First-principles data

Formula	System	Functional	Remark	Ionization energy [eV]
NiPO₃	atomically thin sheet	WC	not the ground state	7.24
GeSe	2D sheet	rSCAN	doubtful	5.96
SnHfS<sub>2</sub>Se<sub>2</sub>	2D sheet	HSE06	doubtful	6.58
MoS<sub>2</sub>	2D sheet, constrained to the MoSe<sub>2</sub> lattice	PW91	-	5.74
CdCl<sub>2</sub>	2D sheet, biaxial in-plane strain ε = -1%	GGA-PBEsol	-	7.88
Zr<sub>3</sub>SSe<sub>5</sub>	2D sheet, constrained to the Pt<sub>3</sub>SSe<sub>5</sub> lattice	LDA	doubtful	5.61
GeP	2D sheet, biaxial in-plane strain ε = +0.5%	LDA	-	5.83
TlI	2D sheet	r²SCAN	-	5.48
CrOI	2D sheet	GGA-PBE	not the ground state	4.77
MnNiCl<sub>4</sub>	2D sheet, constrained to the CdNiCl<sub>4</sub> lattice	GGA-PBE	-	6.37
BiIn2SbTe6	sheet, +1% uniaxial strain along a shortest lattice vector	GGA-PBE	doubtful	5.21
WSeTe	sheet	PBEsol+SOC	-	4.62
Mo<sub>3</sub>S<sub>5</sub>Te	2D sheet	vdW-DF2	doubtful	5.43
SnGeBi4Te8	sheet, +2% uniaxial strain along a shortest lattice vector	GGA-PBEsol	-	5.00
BiSbSTe2	sheet	GGA-PBE	doubtful	5.00
As<sub>4</sub>Se<sub>3</sub>S<sub>3</sub>	2D sheet, ε = +4% along the shortest lattice translation, zero transverse strain	GGA-PBE	doubtful	5.47